DFT (r2SCAN) run on Sc2InAl2 (P4/mbm) finished: ⟨V_Bader⟩(Sc) = 12.8 Å^3, ⟨V_Bader⟩(In) = 28.3 Å^3, ⟨V_Bader⟩(Al) = 23.6 Å^3